First-principles data

Crystal  System  Functional  Remark  E(impurity at interface) − E(impurity in bulk Si) [eV]  Impurity segregation energy (interface minus bulk NiSi2) [eV]  Solute partitioning energy from silicon into NiSi2 [eV]
interstitial Cl at the type-A NiSi2(111)/Si(111) interface  1.95×10¹⁴ per cm²  r2SCAN  another sort of site lies lower; an idealized interface; this method failed its lab check  -0.51  -3.22  2.72